Relaxed structures from a DFT study of AlCl3 adsorbed on Al-terminated Al3Ti(110) precovered with 6.4 I per nm²

They can include metastable forms and reference structures, such as a clean host or a free molecule. Learned potentials proposed many of the starting structures, and made any amorphous part.

A slab (Al67Cl3I9Ti18), relaxed in rev-vdW-DF2 with the first 48 atoms held:
97
Lattice="10.842 0 0 -2.7105 12.9145 0 0 0 27.5" pbc="T T F"
Al 1.355 2.152 6
Al 4.066 2.152 6
Al 6.776 2.152 6
Al 9.487 2.152 6
Al -1.355 6.457 6
Al 1.355 6.457 6
Al 4.066 6.457 6
Al 6.776 6.457 6
Al -1.355 10.762 6
Al 1.355 10.762 6
Al 4.066 10.762 6
Al 6.776 10.762 6
Al 0 0 7.355
Ti 2.711 0 7.355
Al 5.421 0 7.355
Ti 8.132 0 7.355
Ti 0 4.305 7.355
Al 2.71 4.305 7.355
Ti 5.421 4.305 7.355
Al 8.132 4.305 7.355
Al 0 8.61 7.355
Ti 2.711 8.61 7.355
Al 5.421 8.61 7.355
Ti 8.131 8.61 7.355
Al 1.355 2.152 8.71
Al 4.066 2.152 8.71
Al 6.776 2.152 8.71
Al 9.487 2.152 8.71
Al -1.355 6.457 8.71
Al 1.355 6.457 8.71
Al 4.066 6.457 8.71
Al 6.776 6.457 8.71
Al -1.355 10.762 8.71
Al 1.355 10.762 8.71
Al 4.066 10.762 8.71
Al 6.776 10.762 8.71
Ti 0 0 10.066
Al 2.711 0 10.066
Ti 5.421 0 10.066
Al 8.132 0 10.066
Al 0 4.305 10.066
Ti 2.71 4.305 10.066
Al 5.421 4.305 10.066
Ti 8.132 4.305 10.066
Ti 0 8.61 10.066
Al 2.711 8.61 10.066
Ti 5.421 8.61 10.066
Al 8.131 8.61 10.066
Al 1.342 2.15 11.413
Al 4.065 2.185 11.396
Al 6.787 2.168 11.365
Al 9.476 2.168 11.372
Al -1.34 6.445 11.372
Al 1.354 6.456 11.382
Al 4.049 6.467 11.374
Al 6.777 6.456 11.434
Al -1.359 10.731 11.4
Al 4.084 10.746 11.367
Al 1.366 10.758 11.4
Al 6.774 10.752 11.368
Ti 2.72 0.001 12.701
Ti 8.134 0.007 12.71
Ti -0.016 4.262 12.838
Ti 5.395 4.29 12.838
Ti 2.726 8.638 12.839
Ti 8.159 8.613 12.846
Al 10.836 0.017 12.921
Al 2.677 4.279 12.907
Al 8.1 4.289 12.919
Al 0.031 8.626 12.916
Al 5.455 8.609 12.917
Al 2.721 12.884 12.95
Al 6.755 2.103 14.035
Al 4.124 6.385 13.992
Al 1.359 6.454 14.005
Al 9.437 6.505 13.989
Al 4.043 10.761 14.032
Al 6.809 10.786 14.024
Al -1.273 10.942 14.044
Al 4.024 2.01 14.053
Al 9.496 2.125 14.088
Al 1.355 2.066 14.205
Al 1.367 10.813 14.174
Al 6.781 6.439 14.264
I 4.42 3.674 16.043
I -0.16 5.196 15.981
I 2.93 7.735 15.961
I 8.873 9.315 15.959
I 5.411 11.026 16.334
I 8.036 2.223 16.406
I 1.055 1.393 16.708
I 1.463 11.596 16.813
I 6.775 6.458 16.872
Cl 0.327 8.277 18.609
Al 1.558 9.962 19.043
Cl 3.611 9.448 19.237
Cl 0.78 11.347 20.428

A slab (Al67Cl3I9Ti18), relaxed in rev-vdW-DF2 with the first 48 atoms held:
97
Lattice="10.842 0 0 -2.7105 12.9145 0 0 0 27.5" pbc="T T F"
Al 1.355 2.152 6
Al 4.066 2.152 6
Al 6.776 2.152 6
Al 9.487 2.152 6
Al -1.355 6.457 6
Al 1.355 6.457 6
Al 4.066 6.457 6
Al 6.776 6.457 6
Al -1.355 10.762 6
Al 1.355 10.762 6
Al 4.066 10.762 6
Al 6.776 10.762 6
Al 0 0 7.355
Ti 2.711 0 7.355
Al 5.421 0 7.355
Ti 8.132 0 7.355
Ti 0 4.305 7.355
Al 2.71 4.305 7.355
Ti 5.421 4.305 7.355
Al 8.132 4.305 7.355
Al 0 8.61 7.355
Ti 2.711 8.61 7.355
Al 5.421 8.61 7.355
Ti 8.131 8.61 7.355
Al 1.355 2.152 8.71
Al 4.066 2.152 8.71
Al 6.776 2.152 8.71
Al 9.487 2.152 8.71
Al -1.355 6.457 8.71
Al 1.355 6.457 8.71
Al 4.066 6.457 8.71
Al 6.776 6.457 8.71
Al -1.355 10.762 8.71
Al 1.355 10.762 8.71
Al 4.066 10.762 8.71
Al 6.776 10.762 8.71
Ti 0 0 10.066
Al 2.711 0 10.066
Ti 5.421 0 10.066
Al 8.132 0 10.066
Al 0 4.305 10.066
Ti 2.71 4.305 10.066
Al 5.421 4.305 10.066
Ti 8.132 4.305 10.066
Ti 0 8.61 10.066
Al 2.711 8.61 10.066
Ti 5.421 8.61 10.066
Al 8.131 8.61 10.066
Al 4.068 2.167 11.342
Al 6.765 2.171 11.347
Al 1.355 2.176 11.395
Al 9.479 2.189 11.396
Al -1.332 6.444 11.417
Al 1.343 6.435 11.435
Al 4.037 6.405 11.377
Al 6.797 6.407 11.401
Al -1.362 10.74 11.366
Al 1.367 10.738 11.367
Al 4.065 10.764 11.6
Al 6.793 10.78 11.607
Ti 2.711 8.512 12.739
Ti 8.129 8.511 12.724
Ti 2.695 0.002 12.808
Al 0.016 0.055 12.85
Ti 8.133 0.085 12.779
Ti 5.409 4.262 12.795
Al 5.423 8.39 12.829
Al 2.68 12.9 12.792
Ti 0.003 4.319 12.906
Al 2.7 4.28 12.895
Al 8.13 4.3 12.899
Al -0.001 8.61 12.877
Al 3.981 2.054 13.923
Al 6.822 2.094 13.934
Al -1.543 10.748 13.922
Al 1.508 10.72 13.934
Al 1.349 2.166 14.113
Al 9.459 2.193 14.102
Al 4.085 6.363 14.09
Al 6.774 6.343 14.179
Al 1.374 6.453 14.248
Al 9.476 6.463 14.17
Al 4.084 12.186 14.959
Al 6.759 12.177 14.99
I 7.401 9.5 15.383
I 3.393 9.514 15.469
I 5.354 3.213 15.837
Al 0 4.119 15.836
I -0.006 11.815 15.88
I -0.14 7.882 16.24
Cl 8.989 2.759 16.302
Cl 1.587 2.421 16.386
I 3.191 5.984 16.578
I 7.201 6.155 16.786
I 7.442 12.536 17.447
I 3.403 12.787 17.37
Cl 0.008 4.88 17.86

A slab (Al67Cl3I9Ti18), relaxed in rev-vdW-DF2 with the first 48 atoms held:
97
Lattice="10.842 0 0 -2.7105 12.9145 0 0 0 27.5" pbc="T T F"
Al 1.355 2.152 6
Al 4.066 2.152 6
Al 6.776 2.152 6
Al 9.487 2.152 6
Al -1.355 6.457 6
Al 1.355 6.457 6
Al 4.066 6.457 6
Al 6.776 6.457 6
Al -1.355 10.762 6
Al 1.355 10.762 6
Al 4.066 10.762 6
Al 6.776 10.762 6
Al 0 0 7.355
Ti 2.711 0 7.355
Al 5.421 0 7.355
Ti 8.132 0 7.355
Ti 0 4.305 7.355
Al 2.71 4.305 7.355
Ti 5.421 4.305 7.355
Al 8.132 4.305 7.355
Al 0 8.61 7.355
Ti 2.711 8.61 7.355
Al 5.421 8.61 7.355
Ti 8.131 8.61 7.355
Al 1.355 2.152 8.71
Al 4.066 2.152 8.71
Al 6.776 2.152 8.71
Al 9.487 2.152 8.71
Al -1.355 6.457 8.71
Al 1.355 6.457 8.71
Al 4.066 6.457 8.71
Al 6.776 6.457 8.71
Al -1.355 10.762 8.71
Al 1.355 10.762 8.71
Al 4.066 10.762 8.71
Al 6.776 10.762 8.71
Ti 0 0 10.066
Al 2.711 0 10.066
Ti 5.421 0 10.066
Al 8.132 0 10.066
Al 0 4.305 10.066
Ti 2.71 4.305 10.066
Al 5.421 4.305 10.066
Ti 8.132 4.305 10.066
Ti 0 8.61 10.066
Al 2.711 8.61 10.066
Ti 5.421 8.61 10.066
Al 8.131 8.61 10.066
Al 6.777 2.147 11.372
Al 9.471 2.147 11.367
Al 1.358 2.151 11.429
Al 4.08 2.164 11.368
Al 1.362 6.433 11.365
Al 4.057 6.433 11.37
Al 9.487 6.424 11.409
Al 6.766 6.458 11.403
Al -1.363 10.785 11.377
Al 1.352 10.793 11.39
Al 4.077 10.76 11.414
Al 6.788 10.784 11.364
Ti 2.723 8.619 12.715
Ti 8.121 8.587 12.722
Ti -0.02 4.311 12.833
Ti 5.415 4.344 12.846
Ti 0.025 12.909 12.834
Ti 5.433 12.883 12.815
Al 2.682 4.314 12.923
Al 8.102 4.326 12.879
Al -2.678 12.901 12.911
Al 2.741 12.886 12.897
Al 0.004 8.623 12.968
Al 5.421 8.609 12.951
Al 4.013 2.089 13.981
Al 6.776 2.157 13.988
Al 9.555 2.199 13.969
Al 1.35 6.506 14.025
Al 1.414 10.617 14.048
Al 6.742 10.75 14.031
Al 4.089 6.479 14.053
Al -1.379 6.623 14.087
Al -1.35 10.727 14.057
Al 1.363 2.135 14.246
Al 6.792 6.535 14.199
Al 4.072 10.7 14.223
I -0.857 4.761 15.866
I 8.306 0.909 15.954
I 5.197 3.377 16.004
I 0.737 12.246 15.962
I 2.703 6.501 16.378
I 8.019 10.816 16.354
I 4.121 10.354 16.801
I 1.344 2.134 16.876
I 6.633 6.899 16.951
Cl -0.464 8.225 17.127
Al 8.84 7.505 18.45
Cl 9.341 5.653 19.352
Cl 8.059 9.001 19.723

A slab (Al67Cl3I9Ti18), relaxed in rev-vdW-DF2 with the first 48 atoms held:
97
Lattice="10.842 0 0 -2.7105 12.9145 0 0 0 27.5" pbc="T T F"
Al 1.355 2.152 6
Al 4.066 2.152 6
Al 6.776 2.152 6
Al 9.487 2.152 6
Al -1.355 6.457 6
Al 1.355 6.457 6
Al 4.066 6.457 6
Al 6.776 6.457 6
Al -1.355 10.762 6
Al 1.355 10.762 6
Al 4.066 10.762 6
Al 6.776 10.762 6
Al 0 0 7.355
Ti 2.711 0 7.355
Al 5.421 0 7.355
Ti 8.132 0 7.355
Ti 0 4.305 7.355
Al 2.71 4.305 7.355
Ti 5.421 4.305 7.355
Al 8.132 4.305 7.355
Al 0 8.61 7.355
Ti 2.711 8.61 7.355
Al 5.421 8.61 7.355
Ti 8.131 8.61 7.355
Al 1.355 2.152 8.71
Al 4.066 2.152 8.71
Al 6.776 2.152 8.71
Al 9.487 2.152 8.71
Al -1.355 6.457 8.71
Al 1.355 6.457 8.71
Al 4.066 6.457 8.71
Al 6.776 6.457 8.71
Al -1.355 10.762 8.71
Al 1.355 10.762 8.71
Al 4.066 10.762 8.71
Al 6.776 10.762 8.71
Ti 0 0 10.066
Al 2.711 0 10.066
Ti 5.421 0 10.066
Al 8.132 0 10.066
Al 0 4.305 10.066
Ti 2.71 4.305 10.066
Al 5.421 4.305 10.066
Ti 8.132 4.305 10.066
Ti 0 8.61 10.066
Al 2.711 8.61 10.066
Ti 5.421 8.61 10.066
Al 8.131 8.61 10.066
Al 6.769 6.44 11.34
Al 1.355 2.146 11.413
Al 4.064 2.149 11.413
Al 6.775 2.18 11.383
Al 9.47 2.175 11.386
Al -1.342 6.446 11.42
Al 1.382 6.47 11.383
Al 4.071 6.45 11.375
Al -1.382 10.717 11.415
Al 1.332 10.745 11.385
Al 4.065 10.777 11.394
Al 6.766 10.771 11.546
Ti 8.128 0.055 12.707
Ti 0.005 4.286 12.715
Ti 8.142 8.551 12.75
Ti 2.683 0.017 12.752
Ti 5.419 4.258 12.816
Al 5.402 0.045 12.948
Al 8.147 4.264 12.881
Al -0.012 8.601 12.914
Ti 2.723 8.639 12.854
Al 5.398 8.558 12.855
Al 2.708 4.248 12.966
Al 8.129 12.904 12.953
Al 6.864 6.457 13.922
Al 1.279 6.323 14.004
Al 4.038 6.436 13.983
Al 6.779 2.115 14.107
Al 9.501 2.168 14.103
Al -1.318 10.808 14.106
Al 1.436 10.803 14.06
Al 4.163 10.853 14.089
Al 4.034 2.106 14.193
Al 1.337 2.183 14.174
Al 9.499 6.39 14.234
Al 6.239 12.365 15.164
I 7.47 9.553 15.36
I 2.499 7.765 15.915
I 5.58 5.371 15.977
Cl 1.177 3.51 16.427
I 0.218 10.715 16.44
I 8.06 2.685 16.454
I -1.302 6.498 16.833
I 4.216 11.209 16.811
I 4.315 1.605 17
I 7.905 12.909 17.067
Al 2.494 3.114 18.156
Cl 3.321 4.963 18.783
Cl 1.591 1.963 19.671

A slab (Al67Cl3I9Ti18), relaxed in rev-vdW-DF2 with the first 48 atoms held:
97
Lattice="10.842 0 0 -2.7105 12.9145 0 0 0 27.5" pbc="T T F"
Al 1.355 2.152 6
Al 4.066 2.152 6
Al 6.776 2.152 6
Al 9.487 2.152 6
Al -1.355 6.457 6
Al 1.355 6.457 6
Al 4.066 6.457 6
Al 6.776 6.457 6
Al -1.355 10.762 6
Al 1.355 10.762 6
Al 4.066 10.762 6
Al 6.776 10.762 6
Al 0 0 7.355
Ti 2.711 0 7.355
Al 5.421 0 7.355
Ti 8.132 0 7.355
Ti 0 4.305 7.355
Al 2.71 4.305 7.355
Ti 5.421 4.305 7.355
Al 8.132 4.305 7.355
Al 0 8.61 7.355
Ti 2.711 8.61 7.355
Al 5.421 8.61 7.355
Ti 8.131 8.61 7.355
Al 1.355 2.152 8.71
Al 4.066 2.152 8.71
Al 6.776 2.152 8.71
Al 9.487 2.152 8.71
Al -1.355 6.457 8.71
Al 1.355 6.457 8.71
Al 4.066 6.457 8.71
Al 6.776 6.457 8.71
Al -1.355 10.762 8.71
Al 1.355 10.762 8.71
Al 4.066 10.762 8.71
Al 6.776 10.762 8.71
Ti 0 0 10.066
Al 2.711 0 10.066
Ti 5.421 0 10.066
Al 8.132 0 10.066
Al 0 4.305 10.066
Ti 2.71 4.305 10.066
Al 5.421 4.305 10.066
Ti 8.132 4.305 10.066
Ti 0 8.61 10.066
Al 2.711 8.61 10.066
Ti 5.421 8.61 10.066
Al 8.131 8.61 10.066
Al 1.332 2.14 11.396
Al 9.486 2.149 11.411
Al 4.057 2.173 11.411
Al 6.803 2.169 11.38
Al -1.335 6.443 11.37
Al 1.354 6.452 11.384
Al 4.052 6.472 11.381
Al 6.784 6.459 11.424
Al -1.37 10.742 11.381
Al 1.362 10.765 11.405
Al 4.086 10.762 11.366
Al 6.77 10.755 11.376
Ti 2.717 0.025 12.704
Ti 5.422 4.302 12.728
Ti 8.126 0.007 12.786
Ti -0.009 4.251 12.836
Ti 2.721 8.615 12.84
Ti 8.154 8.592 12.83
Al 2.706 4.28 12.93
Al 8.115 4.284 12.905
Al 0.022 8.622 12.942
Al 5.447 8.573 12.922
Al 8.128 12.909 12.884
Al 5.401 0.002 12.97
Al 4.138 6.325 14.021
Al 1.359 6.446 14.005
Al 9.431 6.487 13.989
Al 4.001 10.705 13.973
Al 6.812 10.743 14.007
Al -1.254 10.908 14.004
Al 1.39 2.096 14.14
Al 6.735 2.135 14.073
Al 4.062 2.141 14.177
Al 9.483 2.096 14.225
Al 6.776 6.384 14.245
Al 1.354 10.821 14.169
I 2.932 7.742 15.938
I -0.141 5.211 15.991
I 8.523 9.501 15.968
I 5.27 11.728 16.069
I 0.461 1.155 16.461
I 7.751 2.682 16.459
I 3.838 3.22 16.551
I 6.617 6.458 16.841
I 1.3 11.703 16.776
Cl 0.257 8.356 18.449
Al 1.498 10.023 18.938
Cl 3.571 9.548 19.03
Cl 0.752 11.32 20.422
